Calculated properties

cubic Y2O3 in Ia-3, vacancy of O next to a vacancy of O, charge -1, spin 1/2, about C2 symmetry, nucleus: Y with 5 O at 2.28 to 2.31 Å, 3.96 Å from the atom with the most spin, mean of 2 alike / r²SCAN on HSE06 geometries (remark: hardly checked against measurements for such a metal; the orbital term is left out, and may be large; the isotropic part lacks core polarization) / isotropic part of the ⁸⁹Y hyperfine tensor: -38.9 MHz / axial component b of the ⁸⁹Y hyperfine tensor (where A∥ = a + 2b): -2.30 MHz